GeSi4C5 in Cm; PBE (remark: doubtful: it includes the strain energy of another functional's geometry); formation energy per atom 0.36 eV atom⁻¹
SrCaZr2O6 in P4/mmm; SevenNet-l3i5 (machine-learned potential); formation energy per atom -3.12 eV atom⁻¹
Sc3GaAl4N8 in R-3m; PET-MAD-S 1.6+D3(BJ) (machine-learned potential); formation energy per atom -1.63 eV atom⁻¹
Cs2AgGaCl6 in P4/mmm; PET-OMat-S (machine-learned potential); formation energy per atom -1.48 eV atom⁻¹
Pb4SSe2Te in Cm; r2SCAN+rVV10 (remark: doubtful: it includes the strain energy of another functional's geometry); formation energy per atom -0.64 eV atom⁻¹
SrCaHfZrO6 in F-43m; PW91 (remark: doubtful: it includes the strain energy of another functional's geometry); formation energy per atom -3.37 eV atom⁻¹
nickel disilicide (NiSi2) in Fm-3m; PBE; formation energy per atom -0.35 eV atom⁻¹ [lab value: formation enthalpy = -20.85 kcal/mol (298 K)]
cobalt(II) telluride (CoTe) in Cmcm; PBEsol (remark: doubtful); formation energy per atom -0.13 eV atom⁻¹ [lab value: CoTe (NiAs type, P63/mmc): formation enthalpy = -37.6 kJ/mol (298 K)]
Cu2NiSb in Fm-3m; optB88-vdW; formation energy per atom 0.17 eV atom⁻¹
CoPdGe in P4/nmm; PET-OMat-S (machine-learned potential); formation energy per atom -0.32 eV atom⁻¹
ZrTa3Si4 in Pmm2; MS2 (remark: doubtful: it includes the strain energy of another functional's geometry); formation energy per atom -0.21 eV atom⁻¹
Si2CGe in Pmm2; PBE; formation energy per atom 0.37 eV atom⁻¹